Crystal	Case	Functional	Remark	Result
amorphous Ga-Zn mixed oxide with a molar Ga-to-Zn ratio of 1:1	O atom (bonded to 2 Ga and 1 Zn; 2.69 Å from the defect) at an O vacancy (charge +2; the missing O was bonded to 2 Ga and 2 Zn; nearest metals Ga at 2.5 Å, Zn at 2.6 Å, Zn at 3.0 Å, Ga at 3.1 Å and Zn at 3.1 Å)	r2SCAN meta-GGA	such values missed their lab check; a learned potential made the glass	¹⁷O quadrupole coupling constant (C_Q) 6.03 MHz; electric field gradient asymmetry parameter 0.51
a-InGaZnO (In:Ga:Zn = 1:2:1)	Zn atom (bonded to 4 O; 3.90 Å from the defect) (the lower in coupling of 2 such) at an O vacancy (charge +2; the missing O was bonded to 1 In, 2 Ga and 1 Zn; nearest metals Ga at 2.4 Å, Zn at 2.5 Å, In at 2.5 Å, Ga at 2.8 Å and Ga at 3.6 Å)	r2SCAN meta-GGA	such values missed their lab check; a learned potential made the glass	⁶⁷Zn quadrupolar coupling constant C_Q -14.9 MHz; electric field gradient asymmetry parameter 0.31
(110)-oriented NiF$_2$ surface	surface area of 1.20 nm² per cell	r2SCAN+rVV10	-	E$_{VBM}$ − E$_{vac}$ of the slab -7.09 eV; conduction band edge position of the slab vs. vacuum -5.41 eV
thermal ALD of Ir on Ir(211) from Ir(MeCp)(chd), then HCOOH	doses: 10 Pa for 2 s then 100 Pa for 10 s, with 5 s purges, chd: 1,3-cyclohexadiene	a mean-field microkinetic model on RPBE//rev-vdW-DF2 (worse than guessing on published processes)	this model missed its lab check; every site acts as a step edge in the model; the precursor already loosens a ligand as it lands; the model has no sink for the precursor's carbon, so any that stays limits growth; self-limited growth; the cycles swing, perhaps falsely, and their mean is taken	net Ir gain per ALD cycle at a substrate temperature of 400 °C 0.45 atoms/nm²
bare NiAl(110)	N atom (bonded to 3 H, and to Al of the surface) of intact adsorbed NH3, coverage 1.08 per nm²	PBEsol ΔSCF on r2SCAN+rVV10 geometries	its lab check passed, but had no case like this	N 1s binding energy (referenced to the Fermi level, calibrated to one measured line) 400.52 eV
Rh(111) with 9.1 F per nm² on its terrace	etch step *RhF2 + *F → RhF3(g) (the Rh is an adatom, and takes F from the terrace), 0.99 nm² cell	r2SCAN+rVV10	r2SCAN+rVV10's magnetism here may be an artefact	interatomic Rh-F distance in the activated complex (bond made by the reaction) 2.59 Å; interatomic Rh-F distance in the activated complex (bond cleaved by the reaction) 2.41 Å; ω$_{imag}$ at the TS, lower bound on its absolute value 136 cm^-1
bare α-MoO3(010)	ligand transfer O* + CF4 → O-CF3* + F*, which hands F to a top Mo atom (originally bonded to 6 O), 1.29 nm² cell	transition-state theory on ωB97M-V//r2SCAN+rVV10	not checked against measurements; the slab may be too thin	log10 r (r in s⁻¹ per free site) from the gas phase at 1 Torr, 150 °C -37.8; log10 r (r in s⁻¹ per free site) from the gas phase at 1 Torr, 250 °C -30.1; log10 r (r in s⁻¹ per free site) from the gas phase at 1 Torr, 350 °C -24.9; log10 k$_{ads}$→TS (s⁻¹) at 150 °C, adsorbed state as reactant -29.6; log10 k$_{ads}$→TS (s⁻¹) at 250 °C, adsorbed state as reactant -21.7; log10 k$_{ads}$→TS (s⁻¹) at 350 °C, adsorbed state as reactant -16.3
an O vacancy holding one H in amorphous In-Ga-Zn oxide (In:Ga:Zn = 3:1:1)	charge +1, with H bonded to Zn at 1.93 Å, In at 1.94 Å, and 2.74 Å from the nearest O	r2SCAN meta-GGA	a learned potential made the glass; this method's wavenumbers just missed their lab check	top harmonic frequency among the H vibrations 1115 cm^-1; Bader charge of H -0.49 e
the Σ5 (310)[001] symmetric tilt grain boundary in bcc Mo	-	r2SCAN + Landauer transport	this method missed its lab check	specific resistance (resistance × area) 0.666 fΩ m²; mean electron reflection probability 45.0 %; Landauer conductance per unit area 0.6756 ×10¹⁵ S/m²
OH-terminated α-cristobalite SiO$_2$(101) with 4.9 single Si-OH groups per nm²	band of the antisymmetric C-H stretch of CH3 bonded to N (the 3rd highest in wavenumber of 3 such; one mode per cell) at the reacting site after the step O-H* + Hf(NEtMe)4 → O-Hf(NEtMe)3* + HNEtMe, in-plane cell area of 1.6 nm²	r2SCAN+rVV10	not checked against measurements; the product may have lower forms	IR band intensity per simulation cell (electric field along the surface normal) 20 km/mol
gas-phase reaction RuO4 + HOSiH2OSiH2OH → RuO3(OSiH2OSiH2OH)(OH)	path: proton relay through the neighboring OH; second reactant: a molecular model of a pair of neighbouring silanols; surface modeled: silica	r2SCAN-D4//ωB97X-D3(BJ)	not checked against measurements; the direct proton transfer may be lower	activation enthalpy ΔH‡ at 298 K for the singlet pathway from isolated reactants 96.6 kJ mol⁻¹
B substituting for one Sc atom at a depth of 0.2 Å in Al/Sc-terminated Al$_3$Sc(111)	B displaced from the lattice site after relaxation	RPBE on rescaled rev-vdW-DF2 geometries	the same calculation in rev-vdW-DF2 missed its lab check on pure metals; metastable, as a structure with a displaced host atom lies lower	E$_{subst}$ for B replacing Sc, with μ(B) = E(BH$_3$, gas) − (3/2)E(H$_2$, gas) and μ(Sc) = E(solid Sc) per atom 2.34 eV; segregation energy E$_{seg}$ with respect to the same type of site at a depth of 4.9 Å (negative if this site is favoured) -0.53 eV